Calculated properties

## InBN2 [P-4m2]
DFT-PBEsol results
remark: doubtful: the cell and its end members may not have kept one structure
formation energy referenced to the F-43m phases of BN and InN: 592.0 meV atom⁻¹